La₂Pd₁₅Ag₂ (R3̄m); r²SCAN; bare intraband plasma frequency ħω_p 3.14 eV; first (lowest) plasmon energy 8.31 eV; −Re(ε)/Im(ε) at a wavelength of 633 nm 0.16; solar absorptivity of the opaque material 38 %; visible light transmittance of a 10 nm film 25 %; hyperbolic spectral bandwidth Δ(ħω) 0.00 eV
LaRh₂P₂ (P4/nmm); r²SCAN; DOS at the Fermi level 0.51 per eV per atom